Calculated properties

Q: What does scalar-relativistic ωB97M-V give for an isolated system of one neutral nickel atom and one neutral selenium atom (zero of energy at infinitely separated atoms, lowest electronic state obtained) (remark: not checked against measurements)?
A: The interatomic potential energy U(r) at r = 0.25 Å is 9761.2 eV, the interatomic potential energy U(r) at r = 0.3 Å is 6429.3 eV, the interatomic potential energy U(r) at r = 0.35 Å is 4285.9 eV, the interatomic potential energy U(r) at r = 0.4 Å is 2912.4 eV, the interatomic potential energy U(r) at r = 0.45 Å is 2058.8 eV and the interatomic potential energy U(r) at r = 0.5 Å is 1505.1 eV.

Task: estimate the rev-vdW-DF2 result for the dissociation step *CH$_{3}$N(CH)N → *CH$_{3}$NN + *CH on the (111) facet of Pt (remark: not checked against measurements).
Answer: reaction energy at infinite separation of the adsorbed species -0.78 eV

Q: What does rev-vdW-DF2 give for SiH$_{3}$ adsorbed on a (111) iridium surface already carrying 1.9 acetylacetonate groups per square nanometer (1.61 nm² cell, acac: acetylacetonate) (remark: this method missed its lab check on clean surfaces; a bond is so stretched that an adsorbate may be little more than its pieces)?
A: The E$_{form}$ using SiH$_{4}$ gas and H$_{2}$ gas as references is -2.00 eV.

Task: estimate the GGA-PBEsol result for interstitial Mn in HfZrO4 [Pc] (an ordered alloy, in the lowest form on its migration path) (remark: a rival form or path lies close; the supercell may bias an open shell's anisotropy; not checked against measurements).
Answer: minimum principal component of the elastic dipole tensor for q = 0 (positive = expansive) 9.5 eV, median of the three elastic dipole tensor eigenvalues for the defect with charge 0 (positive when the crystal tends to expand) 11.7 eV and largest eigenvalue of the defect force-dipole tensor at charge 0 (positive when the defect expands the lattice) 16.8 eV

Task: estimate the PBEsol + transition-state theory with r²SCAN vibrations result for the Cu vacancy on Al-terminated C2/m CuAl(11-1) (reconstructed within the 1×1 surface cell to the lowest energy found, bulk cell angle β = 125°) (remark: the same calculation in r2SCAN missed its lab check on pure metals' adatoms; a lower path may exist; another, rearranged cut of this plane is lower; this form of the face wouldn't be stable in equilibrium).
Answer: decimal logarithm of the defect diffusivity in cm²/s for surface migration across [1$\bar{1}$0] at 300 °C -15.9

Q: What does r²SCAN+rVV10//rev-vdW-DF2 give for the solid phase of GeCl$_{4}$ (molecular crystal, space group P21/c, Z = 4 in the primitive cell) (remark: the same calculation in rev-vdW-DF2 missed its lab check on differences between like compounds)?
A: The static sublimation energy without vibrational contributions is 51.2 kJ/mol and the sublimation enthalpy ΔH$_{sub}$ at 298 K is 46.2 kJ/mol.

Task: estimate the PBE0-D3(BJ)/SMD//B3LYP-D4 result for Si–O bond cleavage in Si(OSiH$_{3}$)$_{3}$-OH (a cluster model of SiO$_{2}$) by H$_{2}$SO$_{4}$ in aqueous solution (associative mechanism, 3 additional explicit waters, preformed etchant complex at 1 mol/L) (remark: this method missed its lab check; the change with temperature is unreliable).
Answer: log10 k (Eyring, per bond, k in s⁻¹, 80 °C, 1 M preassociated etchant) -0.7 and log10 k (Eyring, per bond, k in s⁻¹, 160 °C, 1 M preassociated etchant) -0.1

Task: estimate the rev-vdW-DF2 result for Hf(N(CH3)2)2(NH) adsorbed on Hf/N-terminated HfN(100) (remark: this method missed its lab check; the program warned about an electronic state).
Answer: formation energy relative to Hf(s), CH$_{4}$(g), NH$_{3}$(g) and H$_{2}$(g) -0.36 eV

Task: estimate the HSE06 on r²SCAN geometries result for an H atom (neighbours Ga at 1.55 Å (which has 3 O); nearest O at 2.69 and 2.82 Å) at an O vacancy holding one H (charge -1; as H on metal; the missing O was bonded to 2 In and 1 Ga; nearest metals Ga at 1.7 Å, In at 2.6 Å, Ga at 3.2 Å, Zn at 3.3 Å and In at 3.5 Å) in low-density non-crystalline InGaZnO$_{4}$ (mass density 4.75 g/cm³) (remark: such values missed their lab check, which had only other elements; a learned potential made the glass; it may ionize in a larger cell; metals trap two of the electrons, and in HSE06 such forms are almost never as stable as charge +1).
Answer: ²H quadrupole coupling C_Q (eQV_zz/h) 0.077 MHz and EFG asymmetry parameter η 0.02

Task: estimate the r²SCAN+SOC + Boltzmann transport with a constant mean free path result for Rh$_{3}$W [P6$_{3}$/mmc] (structure optimized with r2SCAN) (remark: the same calculation in r2SCAN missed its lab check).
Answer: n$_{H}$(295 K) from the magnitude of the mean Hall coefficient 4.85 ×10²² cm⁻³ and μ$_{H}$/λ at 295 K (mean free path λ in nm) 1.23 cm² V⁻¹ s⁻¹

Q: What does r²SCAN+rVV10//rev-vdW-DF2 give for the reaction 3 RhCl(PF3)2(g) + 11/2 SiH3N(CH3)2(g) → Rh3Si4(s) + 6 PF3(g) + 11/2 CH3NCH2(g) + 3/2 SiCl2(g) + 11 H2(g) (remark: this method missed its lab check, putting depositions too far uphill)?
A: The ΔE$_{elec}$ of reaction is 4.31 eV, the reaction free energy at 200 °C with each gas at 1 bar is -6.85 eV, the reaction free energy at 300 °C with each gas at 1 bar is -8.81 eV and the reaction free energy at 400 °C with each gas at 1 bar is -10.78 eV.

Q: What does r2SCAN meta-GGA give for the (100) surface of NiSi [Pnma] (MnP-type structure, axes b < a < c, 15.3 Å slab, cut between atomic planes 0.87 Å apart, with Ni outermost on one side and Si on the other, reconstructed in a cell of 5.56 × 6.69 Å, on the side cut with Si outermost, for the Ni atom 1.76 Å below the outermost atom) (remark: r2SCAN probably overstates the clean faces' magnetism)?
A: The Bader charge is -0.65 e and the shortest nickel-silicon distance is 2.248 Å.

Q: What does ωB97M-V//ωB97X-D3(BJ) give for the gas-phase dissociative ionization e⁻ + SiF4(NHMe2) → SiF3(NHMe2)⁺ + F + 2 e⁻ (remark: not checked against measurements)?
A: The thermochemical threshold at 0 K is 11.81 eV.

Task: estimate the r²SCAN+rVV10 result for AlMe3 adsorbed on bare Cu(100) (coverage 0.99 per nm², intact).
Answer: shortest adsorbate–surface Al–Cu distance 2.51 Å, shortest adsorbate–surface C–Cu distance 2.26 Å and maximum adsorption-induced Al–C bond length change 0.106 Å

Task: estimate the r2SCAN meta-GGA result for S at the coincidence interface of Rh(111) with Si-terminated 3C-SiC(111) (substituting on the most open Rh site, one solute atom per 0.75 nm², matched at 4:3 surface cells, rotated by 30°, SiC strained by 0.7% and 0.7%) (remark: not checked against measurements; an idealized interface, with no sites tried inside the SiC).
Answer: dopant or impurity segregation energy, bulk Rh substitutional site as zero (negative if trapped) -0.53 eV

Task: estimate the transition-state theory on rev-vdW-DF2//r²SCAN+rVV10 result for the reaction O-H* + IMe → O* and (IMe·H)* (IMe = 1,3-dimethylimidazol-2-ylidene) on methylated amorphous SiO2 (a model of SiOCH), with 2.8 Si-CH3 and 1.4 OH per nm² (1.45 nm² cell, gas at 10 Pa) (remark: this method missed its lab check on sticking probabilities; one patch of a glass that a learned potential made; the product can fall back, so it assumes a further step that takes 1 s; the slab may have a lower form).
Answer: log10 of the net rate per site in s⁻¹ at 150 °C, for this reaction in the absence of competing ones 1.3, log10 of the net rate per site in s⁻¹ at 250 °C, for this reaction in the absence of competing ones -1.2, log10 of the net rate per site in s⁻¹ at 350 °C, for this reaction in the absence of competing ones -3.2 and log10 of the net rate per site in s⁻¹ at 450 °C, for this reaction in the absence of competing ones -4.7

Task: estimate the r²SCAN+rVV10 result for Fe on Mo's site beside an adatom of H in free-standing monolayer 2H-MoS2 (remark: not checked against measurements).
Answer: formation energy when neutral (from bcc Fe, H2 gas and bcc Mo) 3.49 eV

Q: What does r²SCAN+rVV10 give for antipolar orthorhombic (Pbca) HfO2 with Pb on 3.12% of the cation sites and compensating vacancies on 1.56% of the O sites (stress-free, one quasi-random Hf31PbO63 cell) (remark: not checked against measurements)?
A: The computed band gap (counting any defect levels) is 3.53 eV.

Q: What does r²SCAN+rVV10 give for hydroxylated wurtzite ZnO(0001) (5.6 bridging OH/nm²) with 1.8 OH/nm² exchanged for Br (1.08 nm² slab cell) (remark: a rebuilt layer, which a real surface needn't reach; the polar slab has an unscreened field)?
A: The total number of ruptured back bonds in the cell is 2.

Q: What does LAK on r²SCAN geometries give for an In atom (bonded to 6 O; to 5 O without the defect; 2.58 Å from the defect) at interstitial H (charge +1; as a hydroxyl; nearest metals In at 2.5 Å, In at 2.6 Å, In at 2.7 Å, In at 2.7 Å and In at 2.7 Å) in non-crystalline In$_{2}$O$_{3}$ (remark: such values missed their lab check, which had only other elements; a learned potential made the glass)?
A: The ¹¹⁵In quadrupolar coupling constant C_Q is 111 MHz.

Task: estimate the rev-vdW-DF2 result for interstitial S inside the layer in free-standing monolayer WSSe (Janus 2H) (remark: the same atoms are lower as another defect; not checked against measurements).
Answer: E$_{f}$ (q = 0) vs. α-S 5.01 eV

Q: What does transition-state theory on r²SCAN+rVV10 give for a single ruthenium adatom on a bare GaN(10$\bar{1}$0) surface (remark: this method missed its lab check on barriers)?
A: The Γ$_{hop}$ per path in the second easiest direction at 25 °C is 7.1e-06 s⁻¹, the Γ$_{hop}$ per path in the second easiest direction at 100 °C is 0.023 s⁻¹, the Γ$_{hop}$ per path in the second easiest direction at 250 °C is 240 s⁻¹ and the Γ$_{hop}$ per path in the second easiest direction at 400 °C is 40000 s⁻¹.

Task: estimate the scalar-relativistic r²SCAN result for an isolated system of one neutral chromium atom and one neutral rubidium atom (lowest-energy spin-unrestricted solution found).
Answer: S² expectation value at an internuclear distance of 0.6 Å 0.76, S² expectation value at an internuclear distance of 0.7 Å 0.76, S² expectation value at an internuclear distance of 0.8 Å 0.76, S² expectation value at an internuclear distance of 0.9 Å 0.76, S² expectation value at an internuclear distance of 1 Å 3.76 and S² expectation value at an internuclear distance of 1.1 Å 3.76

Q: What does rev-vdW-DF2 give for cyclo[CH(SiI$_{2}$)CHCHCHCH]* → C5H5* + SiI$_{2}$* on the Si-terminated (011) surface of MnP-type RhSi (b < a < c) (remark: not checked against measurements)?
A: The reaction energy at infinite separation of the adsorbed species is 0.71 eV.

Task: estimate the r²SCAN-D4//PBE0-D3(BJ) result for the gas-phase reaction InMe2(NSi2H6) → InMe2 + NSi2H6 (NSi2H6: disilylamido) (remark: not checked against measurements).
Answer: DH_298 (bond dissociation enthalpy) 334.5 kJ/mol

Q: What does r2SCAN meta-GGA give for β-Ga2O3 (C2/m) with F on 5.56% of the O sites (3.2×10²¹ cm⁻³) (periodic array of neutral dopants, site beside 3 Ga (1 of them tetrahedral), at the undoped r2SCAN lattice, site symmetry m, no spin-orbit coupling) (remark: the same calculation in HSE06 missed its lab check; another form is close in energy, and other methods may prefer it)?
A: The computed shift in band-gap energy when the undoped host is given as many electrons, balanced by a uniform positive background charge is -0.043 eV, the absorption-edge blueshift for the pristine host with as many added electrons and a uniform compensating background is 1.880 eV, the optical mass of the pristine host at the same free-electron density with compensating jellium is 0.591 m₀ and the unscreened Drude plasma energy with the dopants replaced by jellium at the same free-electron density is 2.72 eV.

Task: estimate the r²SCAN with HSE06 band edges result for interstitial Si in sphalerite ZnSe (under the most favourable growth conditions for the dopant, Δμ_Si = 0 eV relative to the elemental phase) (remark: a lower state may be missing; the defect may not keep this charge in a larger cell; not checked against measurements).
Answer: energy of formation for net charge -2 with the electron chemical potential at the VBM 9.27 eV

Task: estimate the r²SCAN+rVV10 result for a full inhibitor layer of benzotriazole (bound by benzotriazole → C6H4N3* + ½ H2) on bare TiN(100) (1.78 nm² cell, 5.0 molecules per nm²) (remark: its electronic state is in doubt).
Answer: work function (WF) 3.78 eV

Task: estimate the PBE0-D3(BJ)//ωB97X-D3(BJ) result for gaseous MoCpCl (name: chloro(cyclopentadienyl)molybdenum) (remark: the singlet is spin-contaminated, so the true gap is probably about twice this).
Answer: ΔE$_{elec}$(singlet − triplet) 0.25 eV

Task: estimate the DD-r²SCAN result for interstitial W in c-Si (N↑ − N↓ equivalent to 1 μB at q = +1 and 0 μB at q = 0) (remark: such values missed their lab check).
Answer: relaxation energy in charge state +1, from the equilibrium geometry of charge state 0 0.08 eV, electron–phonon coupling strength (Huang–Rhys factor) in charge state +1, from the geometry of charge state 0 3.4, effective phonon energy at charge +1, +1/0 configuration coordinate 25 meV, relaxation energy in charge state 0, from the equilibrium geometry of charge state +1 0.09 eV, electron–phonon coupling strength (Huang–Rhys factor) in charge state 0, from the geometry of charge state +1 3.2 and effective phonon energy at charge 0, +1/0 configuration coordinate 27 meV

Q: What does transition-state theory on rev-vdW-DF2//r²SCAN+rVV10 (no better than guessing on published processes) give for the initial uptake of (cyclopentadienyl)tris(dimethylamido)hafnium after the inhibitor aniline (100 Pa; a full layer wherever it stays) on Cu(111) (clean) vs. a-SiO$_{2}$ (4.1 OH nm⁻²) (precursor partial pressure 10 Pa) (remark: this method missed its lab check on sticking probabilities; first steps on ideal surfaces, not a film's selectivity; one patch of a glass that a learned potential made; the slab has a lower form; this approach missed its lab check on selectivity; uptake on Cu(111) is rough)?
A: The orders of magnitude by which uptake on Cu(111) is faster than on SiO$_{2}$ at 150 °C is -1.6, the orders of magnitude by which uptake on Cu(111) is faster than on SiO$_{2}$ at 250 °C is -2.5 and the orders of magnitude by which uptake on Cu(111) is faster than on SiO$_{2}$ at 350 °C is -3.1.

Q: What does PBE0-D3(BJ)/SMD//B3LYP-D4 give for the aqueous oxidation of the Ge-Ge bond of GeH(SiH3)2-GeH3 (a cluster model of SiGe) by HO2⁻ (extra explicit H2O: 3, etchant: 1 mol/L, reaction type: multistep oxidation) (remark: this method missed its lab check; ωB97M-V's barriers for Ge and SiGe are far above those from measured etch rates)?
A: The effective activation Gibbs energy at 25 °C (maximum rise above the lowest preceding minimum, reactants included) is 113.3 kJ/mol and the log10 of the Eyring rate constant per bond (s⁻¹) at 25 °C and 1 M etchant is -7.1.